DFT results

| compound | symmetry | system | theory | remark | result | expt. |
|---|---|---|---|---|---|---|
| monoclinic AcCN2F(0 1 0) surface | No. 11 | 8.2 Å thick film | r2SCAN+SOC | - | calculated minimum direct energy gap 4.200 eV | - |
| tetragonal KCuH2 | No. 122 | - | LDA | - | bulk modulus B0 48 GPa | - |
| tetragonal MgScNO | No. 123 | yttrium at the scandium position, site fraction 1/8 | r2SCAN | - | unit cell dimension a 3.146 Å; c-axis length 4.388 Å; average distance from the dopant site to its 6 nearest neighbors 2.278 Å; atomic volume change ΔΩ/Ω0 2.399 % | - |
| Pd9CuIn2 | P4/mmm | neutral In-on-Pd antisite (site 1 of 4), 24-atom cell, from the pure elements | WC | doubtful: it includes the strain energy of another functional's geometry | formation energy -1.6 eV | - |
| tetragonal MgNiP(1 0 0) surface | No. 129 | 7.5 Å thick film | r2SCAN | - | avg. NN distance rNN 2.357 Å; film thickness (nucleus to nucleus) 5.841 Å; shortest interatomic contact 2.188 Å | - |
| monoclinic SrScAgTe3 | No. 11 | - | r2SCAN-L | doubtful: it includes the strain energy of another functional's geometry | E_f -1.3 eV/atom | - |
| rhombohedral Y2Ga3Al3(0001) surface | No. 166 | 9.3 Å thick film | HSE06 | - | calculated band gap 0.0 eV | - |
| orthorhombic Rb2NaBi | No. 63 | - | PBEsol | - | cell volume per atom 42 Å³/atom | - |
| orthorhombic Na2PtS2(0 1 0) surface | No. 71 | 9.9 Å thick film | r2SCAN | - | E_vac − E_CBM 4.8 eV | - |
| monoclinic CdHgSe2(0 1 0) surface | No. 8 | 4.3 Å thick film | rev-vdW-DF2 | - | ionization potential (IP) 5.6 eV | - |
| orthorhombic ZnTe (zinc telluride) | No. 59 | - | PBEsol+U | - | calculated minimum direct energy gap 1.312 eV | ZnTe (F-43m): band gap = 2.3 eV (300 K) |
| tetragonal AgCu4Zn5(1 1 0) surface | No. 123 | 8.1 Å thick film | HSE06 | - | calculated band gap 0.0 eV | - |